We ran PBE on NiMnAs(110) in #216 (film thickness 4.0 Å) and found that its density of states within about 0.2 eV of the Fermi energy is 0.693 states/eV per atom, its spin polarization near the Fermi level is 33.72 % and its largest atomic spin magnetic moment is 3.653 μB.